DFT results

Within r2SCAN, the C11b MoSi2(110) / C11b WSi2(110) junction (from bottom to top, strain no more than 0.2%, close-packed rows aligned) (remark: an idealized interface) is found to have a net Bader charge per unit area on the bottom MoSi<sub>2</sub> layer of 0.1 e/nm² and a net Bader charge per area σ<sub>Bader</sub> of the upper WSi<sub>2</sub> of -0.1 e/nm².